Calculated properties

When BGaZr2 (space group R-3m, rhombohedral) (+1% biaxial strain in (11-20), no Poisson relaxation) is calculated with r²SCAN, the mean density of states in a window of roughly ±0.2 eV centred on EF is 0.457 states/eV per atom, the average vF is 4.769 10⁵ m/s, the E_strain is 2.835 meV atom⁻¹ and the mean biaxial stress (tension positive) is 2.526 GPa. We ran rev-vdW-DF2 on cubic Laves phase YCo2 (space group Fd-3m) and found that its mean density of states in a window of roughly ±0.2 eV centred on EF is 1.340 states/eV per atom, its spin polarisation near the Fermi level is -31.12 % and its maximum local spin moment is 0.811 μB. We ran PBEsol on EuI3 (space group P6_3/m, hexagonal) and found that its mean density of states in a window of roughly ±0.2 eV centred on EF is 2.083 states/eV per atom, its spin polarisation near the Fermi level is 84.28 % and its maximum local spin moment is 6.372 μB. We ran HSE06 on Au2Cd2ScY (space group P4/mmm, tetragonal) and found that its mean density of states in a window of roughly ±0.2 eV centred on EF is 0.312 states/eV per atom.